Simulation summary

We ran PBEsol on La2O4Pt (I4/mmm) (remark: doubtful) and found that its D(E) averaged from about 0.2 eV below to about 0.2 eV above EF is 0.163 states/eV per atom. We ran rVV10 on S2Te2WZr (P-6m2) ((0001)-plane biaxial strain: +1.5%, cell clamped out of plane) and found that its D(E) averaged from about 0.2 eV below to about 0.2 eV above EF is 0.571 states/eV per atom. When N2Nb4O (P-6m2) is calculated with PBEsol, the D(E) averaged from about 0.2 eV below to about 0.2 eV above EF is 0.554 states/eV per atom. We ran PBEsol on Pd2ZnBi (Fm-3m) (on the lattice of Pd2AgBi) and found that its D(E) averaged from about 0.2 eV below to about 0.2 eV above EF is 0.291 states/eV per atom, its Fermi velocity averaged over the Fermi surface is 7.760 10⁵ m/s, its Hill-averaged shear modulus GH is 5.33 GPa, its Hill-averaged Young's modulus is 15.73 GPa, its elastic stiffness coefficient c11 is 124.9 GPa and its elastic stiffness coefficient c12 is 102.5 GPa. We ran WC on CaSe4Sn2Zn (P4mm) (pressure: 2 GPa) and found that its D(E) averaged from about 0.2 eV below to about 0.2 eV above EF is 0.212 states/eV per atom. When In5Zn (R32) (biaxial ε∥ = -0.5%, (0001) plane) is calculated with r2SCAN, the D(E) averaged from about 0.2 eV below to about 0.2 eV above EF is 0.426 states/eV per atom and the avg. in-plane stress (+ = tension) is -0.314 GPa. We ran PBE on a sheet of NbSSe (on the lattice of MoSSe) and found that its D(E) averaged from about 0.2 eV below to about 0.2 eV above EF is 0.908 states/eV per atom. We ran r2SCAN on Gd2PSe (R-3m) (remark: doubtful) and found that its D(E) averaged from about 0.2 eV below to about 0.2 eV above EF is 0.356 states/eV per atom. When TaAs (tantalum arsenide) (P63/mmc) is calculated with r2SCAN, the D(E) averaged from about 0.2 eV below to about 0.2 eV above EF is 0.321 states/eV per atom, the Fermi velocity averaged over the Fermi surface is 3.525 10⁵ m/s, the Hill-averaged shear modulus GH is 104.1 GPa, the Hill-averaged Young's modulus is 262.2 GPa, the ΔE (vs. I41md phase) is 104.9 meV/atom and the Poisson's ratio (Hill) is 0.259. When AlCuNi (Cm) (uniaxial strain ε = +2.4% along [001]) is calculated with PBEsol, the D(E) averaged from about 0.2 eV below to about 0.2 eV above EF is 0.503 states/eV per atom. When Cu3Mn (Cmmm) (uniaxial strain ε = -1.5% along [010]) is calculated with PBE (remark: not the ground state), the D(E) averaged from about 0.2 eV below to about 0.2 eV above EF is 0.457 states/eV per atom, the Fermi velocity averaged over the Fermi surface is 4.472 10⁵ m/s, the spin polarisation of the electronic states near the Fermi level is -36.83 % and the maximum atom-resolved spin moment is 3.372 μ_B. We ran PBE on SrBaRhO4 (I4mm) (remark: doubtful) and found that its D(E) averaged from about 0.2 eV below to about 0.2 eV above EF is 0.646 states/eV per atom and its maximum atom-resolved spin moment is 0.000 μ_B. We ran LDA on BaO6Ru2Sr (Fm-3m) and found that its D(E) averaged from about 0.2 eV below to about 0.2 eV above EF is 0.805 states/eV per atom, its spin polarisation of the electronic states near the Fermi level is 7.88 % and its maximum atom-resolved spin moment is 0.665 μ_B. When Ag3In4 (I4/mmm) (uniaxial strain ε = -0.75% along [001]) is calculated with r2SCAN, the D(E) averaged from about 0.2 eV below to about 0.2 eV above EF is 0.326 states/eV per atom, the E_strained − E_unstrained is 0.197 meV/atom and the uniaxial stress (tension positive) is -0.282 GPa. We ran r2SCAN on C2N3Nb3Ta2 (Amm2) (biaxial ε∥ = +2%, (001) plane) and found that its D(E) averaged from about 0.2 eV below to about 0.2 eV above EF is 0.494 states/eV per atom, its E_strained − E_unstrained is 18.70 meV/atom and its avg. in-plane stress (+ = tension) is 13.34 GPa. We ran PBEsol on AuHf2 (I4/mmm) and found that its D(E) averaged from about 0.2 eV below to about 0.2 eV above EF is 0.360 states/eV per atom and its Fermi velocity averaged over the Fermi surface is 4.920 10⁵ m/s.